Calculated properties

| Crystal | Case | Method | Remark | Bader charge of K at the saddle point of the lowest-barrier hop [e] | QTAIM atomic volume of K at the saddle point of the hop with the smallest migration barrier [Å3] | Local magnetic moment of K at the transition state of the lowest-barrier jump [μB] | First-neighbor distance of K at the saddle of the hop with the lowest activation energy [Å] |
|---|---|---|---|---|---|---|---|
| interstitial K in amorphous ZrB<sub>2</sub> | initial guess: largest voids, structure relaxed, mean across sites | r²SCAN | a learned potential made the glass | 0.49 | 14.0 | 0 | 2.46 |